Formula; Space group; Functional; Remark; CBM effective mass [m0]
Ga2SSe2; Imm2; LDA; -; 0.14
Sr2Pb4Te5S; C2/m; r2SCAN; -; 0.21
HgPb2S2Se; P-3m1; GLLB-SC; -; 0.24
CaCd2S4Zn; R3m; HISS; -; 0.22
Cl8Ge2Ti; C2/m; LDA; doubtful; 0.89
IrMn3Rh2Sn3Ti3; Imm2; HISS+SOC; doubtful; 2.31
Zn4STe3; Cm; TASK; -; 0.20
InAl3AsSb3; Cm; r²SCAN+D3(BJ); doubtful; 0.13